Simulation summary

[r2SCAN] FeCuAl₂ (Fm3̄m): density = 5.72 g/cm³, energy above competing phases = 24 meV/atom, cohesive energy = 4.17 eV/atom, states at Fermi level = 0.32 per eV per atom
[r2SCAN] NiSc6S5 (C2/m), (10-1) surface (remark: on (10−1), with the saddle 0.33 eV below the gas): barrier to splitting gaseous NH3 in r2SCAN = 0.00 eV
[r2SCAN] Ni₂IrGa₃ (P3̄m1), (101̄2) surface plane, NM calculation: surface energy = 1.09 J/m²
[r2SCAN] NaNi2Si2 (I4/mmm), (103) surface, no spin: work function = 4.03 eV
[r2SCAN] ordered Co₃Ge₀.₄Si₀.₆ (I4/mmm): net moment = 1.07 μB per atom
[r2SCAN] TaCo₅ (Pmmn): density = 11.17 g/cm³, energy above competing phases = 94 meV/atom, cohesive energy = 5.24 eV/atom, states at Fermi level = 0.68 per eV per atom
[r2SCAN+rVV10] RaZn₃O₄ (P3₁21): net moment = 0.00 μB per atom
[r2SCAN] ordered In₀.₂₅Al₀.₇₅N (Pmn2₁): bulk modulus = 191 GPa
[r2SCAN+rVV10] La₄Ga₃Si₃ClF (R3m): computed band gap = 0.00 eV
[r2SCAN] Sn₃BN₃ (P6₃/m): net moment = 0.00 μB per atom
[r2SCAN+rVV10] NaAlGeTe₄ (I4̄): computed least direct gap = 1.47 eV
[r2SCAN] C54 TiGe₂ (Fddd): energy of formation = -0.39 eV per atom